First-principles data

## In₂SeS (space group R3m)
PET-OMat-S+D3(BJ) (machine-learned potential) results
remark: without LO-TO splitting
maximum zone-center phonon frequency (no LO-TO splitting): 272 1/cm

## hcp iridium, -1% (0001) biaxial strain
PET-MAD-S 1.6 (machine-learned potential) results
remark: without LO-TO splitting
maximum zone-center phonon frequency (no LO-TO splitting): 204 1/cm

## Rb4CuAsBr3 (space group P-6m2)
RPBE results
remark: without LO-TO splitting
maximum zone-center phonon frequency (no LO-TO splitting): 386 1/cm

## niobium selenide Nb₂Se₅ (space group Pmmn)
GGA-PBEsol results
remark: without LO-TO splitting
maximum zone-center phonon frequency (no LO-TO splitting): 341 1/cm

## SnSiC₂ (space group P6₃mc), -0.8% (0001) biaxial strain
GGA-PBE results
remark: without LO-TO splitting
maximum zone-center phonon frequency (no LO-TO splitting): 862 1/cm

## HfNbN2 (space group P4/mmm)
GGA-PBE results
remark: without LO-TO splitting
maximum zone-center phonon frequency (no LO-TO splitting): 496 1/cm

## Al₂PAs (space group R3m), +1.2% (0001) biaxial strain
GGA-PBE results
remark: without LO-TO splitting
maximum zone-center phonon frequency (no LO-TO splitting): 405 1/cm

## GaIn2AsSb2 (space group Imm2)
PET-OMat-S (machine-learned potential) results
remark: without LO-TO splitting
maximum zone-center phonon frequency (no LO-TO splitting): 205 1/cm

## lanthanum bismuth aluminum oxide La₂BiAlO₆ (space group P4/mmm)
SevenNet-0 (machine-learned potential) results
remark: without LO-TO splitting
maximum zone-center phonon frequency (no LO-TO splitting): 728 1/cm

## Al₃NP₂ (space group P3m1), +1.5% (0001) biaxial strain
GGA-PBE results
remark: without LO-TO splitting
maximum zone-center phonon frequency (no LO-TO splitting): 656 1/cm

## intermetallic AlCu (space group Pm-3m)
SevenNet-l3i5 (machine-learned potential) results
remark: without LO-TO splitting
maximum zone-center phonon frequency (no LO-TO splitting): 210 1/cm

## HfSi₅Ge₆ (space group P-4m2)
PET-OMAD-S (machine-learned potential) results
remark: without LO-TO splitting
maximum zone-center phonon frequency (no LO-TO splitting): 395 1/cm

## tantalum molybdenum carbide TaMoC₂ (space group P4/mmm), lattice fixed to that of TaNbC₂
PET-OMat-S (machine-learned potential) results
remark: without LO-TO splitting
maximum zone-center phonon frequency (no LO-TO splitting): 501 1/cm

## hafnium zirconium carbide HfZrC₂ (space group P4/mmm), -3.6% axial strain along [001] at fixed cross-section
GGA-PBEsol results
remark: without LO-TO splitting
maximum zone-center phonon frequency (no LO-TO splitting): 637 1/cm

## HgZn₂SeTe₂ (space group P3m1), +1.5% (10-10) biaxial strain
r²SCAN results
remark: without LO-TO splitting
maximum zone-center phonon frequency (no LO-TO splitting): 207 1/cm

## copper indium scandium oxide Cu₂InScO₄ (space group P-3m1), lattice fixed to that of Cu₂InAlO₄
r²SCAN results
remark: without LO-TO splitting
maximum zone-center phonon frequency (no LO-TO splitting): 812 1/cm